Computed values

HfEuS3 (001) (space group Pnma), film thickness 12.9 Å
functional: HISS
remark: doubtful: this k-mesh is coarse for a metal
ionization potential: 5.8 eV

Cu3PtSr2As4 (space group P-4m2), Pb at the As position (site 2 of 3), 25% Pb doping
functional: rev-vdW-DF2
density of states within about 0.4 eV of the Fermi level: 0.346 states/eV per atom

AuPdBa4 (001) (space group C2/c), film thickness 9.5 Å
functional: r2SCAN
calculated band gap: 0.0 eV

Mo4W5 (space group I4/mmm)
functional: r2SCAN
lattice constant a: 9.493 Å
lattice constant c: 3.166 Å
density: 15.17 g/cm³
mean distance to the nearest neighbour: 2.739 Å
mean distance from Mo to its 8 nearest neighbours: 2.740 Å

HgMnC4N4Se4 (space group I-4), B at the C position, 1-in-8 replacement
functional: N12
net spin moment of the cell: 9 μB
largest spin moment on one atom: 4.157 μB

Mn6MoTi5 (001) (space group Immm), film thickness 18.7 Å
functional: PBEsol
work function: 4.6 eV

Ta7Se12 (space group C2/m), Br at the Se position (site 2 of 4), 1-in-24 replacement
functional: HSE06+D3(BJ)
substitution energy: 0.7 eV

BiAs3 (space group R-3m), neutral As-site vacancy, As-rich limit, 32-atom supercell
functional: SevenNet-l3i5 (machine-learned potential)
formation energy: 0.7 eV

CrPt3 (space group P63/mmc)
functional: TM
magnetic moment: 0.6 μB/atom
expt.: CrPt3 (Cu3Au type, Pm-3m): saturation moment per atom 0.545 μB (0 K, ordered state)

CaY2Au2CuIn3 (space group Amm2)
functional: SOGGA
remark: doubtful: it includes the strain energy of another functional's geometry
formation energy: -0.7 eV/atom

Ni3Pd4Co (space group P3m1)
functional: PBEsol
volume: 13 Å³/atom

MgCd3Te4 (space group P-43m), Bi substituting for Te, 1 in 16
functional: r2SCAN
remark: doubtful
net spin moment of the cell: 1 μB
largest spin moment on one atom: 0.217 μB